Calculated properties

Crystal & Symmetry & System & Theory & Result \\
\hline
monoclinic hafnium oxide & #14 & S incorporated on the O sublattice neighboring Mg incorporated on the Hf sublattice & r²SCAN & metastable transition level above valence band (+3/+2) -0.04 eV; metastable transition level above valence band (+2/+1) 2.45 eV; metastable transition level above valence band (+1/0) 0.98 eV; metastable transition level above valence band (0/-1) 2.17 eV; metastable transition level above valence band (-1/-2) 1.38 eV \\
B-type gadolinium pyrosilicate & - & (01-1) slab, top layer 3 O, then O & r²SCAN & filled surface states above valence top 0.31 eV; empty surface states below conduction bottom 0.29 eV; tensile surface stress averaged over directions 2.7 N/m \\
CaMg2Bi2 & P-3m1 & (10-11) surface, ending in Mg over Bi, from the bulk band edges & HSE06 & ionization potential 3.8 eV \\
Zn2CdS3 & #9 & S antisite on the Zn site, Wyckoff position 4a (0.0, 0.25, 0.5) & r2SCAN with HSE06 band edges & unpaired electrons (charge +2) 0.00; unpaired electrons (charge +1) 1; unpaired electrons (charge 0) 0.00; unpaired electrons (charge -1) 1; unpaired electrons (charge -2) 0.00 \\
CdCu2GeSe3S & #8 & (010) slab, top layer CuSe, then CdGeSeS & r²SCAN & outer atoms move out from slab middle (Se) 0.24 Å; outer atoms move out from slab middle (Cu) -0.71 Å \\
Sn3Zr5S & #193 & (11-22) slab, top layer Sn, then 2 Zr & r²SCAN & outer atoms move out from slab middle (Sn) -0.09 Å \\
hafnium disulfide & #11 & (100) slab, top layer 2 S, then Hf & r²SCAN & surface energy 0.2 J/m2 \\
ScYSe3 & #12 & Mg incorporated on the Sc sublattice, defect at 2d (0, 0.5, 0.5), synthesis conditions under which it forms most readily & r2SCAN+rVV10 with HSE06 band edges & formation energy with Fermi level in mid gap 0.21 eV \\